Computed values

Task: estimate the r2SCAN+rVV10 result for Ge3N4 in No. 159.
Answer: volume 12 Å³/atom

Task: estimate the DFT-HSE06 result for Ba4Sr12LaAsS16 in P-1.
Answer: theoretical band gap 1.7 eV

Q: What does r2SCAN+rVV10 give for CaTb2Al2GeTe8 in No. 11?
A: The density is 5.28 g/cm³ and the energy above competing phases is 31 meV/atom.

Task: estimate the DFT-r2SCAN result for GdSn22SbO48 in Cm (remark: the magnetic order is undecided).
Answer: largest atomic moment 6.82 μB